Os3TaO8 in Immm; DFT (r2SCAN); bulk modulus 288 GPa
Zn₂PdCo in No. 225; DFT (r2SCAN); bulk modulus 141 GPa
C14 Os₂Ce in No. 194; DFT (r2SCAN); bulk modulus 217 GPa
FeSrSi in No. 187; DFT (r2SCAN); bulk modulus 55 GPa
breyite (CaSiO3) in P-1; DFT (r2SCAN); bulk modulus 83 GPa [experiment: CaSiO3 (perovskite, Pm-3m): bulk modulus 232 GPa (X-ray diffraction compression)]
MgCu₂O₄ in No. 227; DFT (r2SCAN); bulk modulus 172 GPa
TiCoGe in Pnma; DFT (r2SCAN); bulk modulus 158 GPa
In₂SiF₆ in No. 225; r²SCAN+rVV10; bulk modulus 28 GPa
rubidium borohydride in No. 137; DFT (r2SCAN); bulk modulus 15 GPa [experiment: RbBH4 (Fm-3m): bulk modulus 14.5 GPa]
NaMn2PtAs in P4/nmm; DFT (r2SCAN); bulk modulus 54 GPa
GaNi₅Mn₂ in No. 139; DFT (r2SCAN); bulk modulus 173 GPa
HfSc₃H₈ in No. 221; DFT (r2SCAN); bulk modulus 113 GPa
MoCrF₆ in No. 148; r²SCAN+U; bulk modulus 32 GPa
ordered Sc₀.₂₅In₀.₇₅N in No. 186; DFT (r2SCAN); bulk modulus 142 GPa
Al₆Rh₄FeLi in No. 123; DFT (PBEsol); bulk modulus 176 GPa
Ir₂Os₅B₇ in No. 187; DFT (r2SCAN); bulk modulus 361 GPa
MnMgF₆ in No. 148; DFT (r2SCAN); bulk modulus 32 GPa
Zn3Mn5O8 in Pmc21; r²SCAN+U; bulk modulus 129 GPa
ordered MgSe₀.₇₅S₀.₂₅ in No. 160; r²SCAN+rVV10; bulk modulus 53 GPa
TaAg₂SbO₆ in No. 44; DFT (r2SCAN); bulk modulus 146 GPa
Sn₂InV₉ in No. 63; DFT (r2SCAN); bulk modulus 119 GPa
IrOsTa₂ in No. 123; DFT (PBEsol); bulk modulus 301 GPa
Na₈GeO₃N₂ in No. 1; DFT (r2SCAN); bulk modulus 38 GPa
WTiC₂ in No. 194; DFT (r2SCAN); bulk modulus 320 GPa